{"formula": "MgCd2HgTe4", "sg": "Pm", "case": "neutral Mg interstitial, 32-atom cell, from the pure elements", "xc": "PBEsol", "formation energy E_f [eV]": -0.44}
{"formula": "BiTi3", "sg": "C2", "case": "neutral interstitial Ti, 32-atom cell, Ti-rich", "xc": "r2SCAN+D3(BJ)", "formation energy E_f [eV]": 1.61}
{"formula": "ScIn6GaN8", "sg": "C2/m", "case": "neutral N vacancy (site 3 of 4), 32-atom cell, from the pure elements", "xc": "HSE06", "remark": "doubtful: it includes the strain energy of another functional's geometry", "formation energy E_f [eV]": 2.36}
{"formula": "Cu11Sb3", "sg": "Pm", "case": "neutral antisite Sb on the Cu sublattice (site 1 of 11), 28-atom cell, Cu-rich", "xc": "HSE06", "remark": "doubtful: it includes the strain energy of another functional's geometry", "formation energy E_f [eV]": 2.29}